Simulation summary

| Compound | Space group | Theory | Result |
|---|---|---|---|
| Mn2Pt3Ga | C2/m, no. 12 | r2SCAN | minimum manganese–platinum bond distance d_min 2.67 Å; minimum platinum–gallium bond distance d_min 2.67 Å |
| Lu3Cu4Ge4 | Immm, no. 71 | r2SCAN | average QTAIM atomic volume of Lu 14.5 Å3; average QTAIM atomic volume of Cu 14.1 Å3; average QTAIM atomic volume of Ge 20.8 Å3 |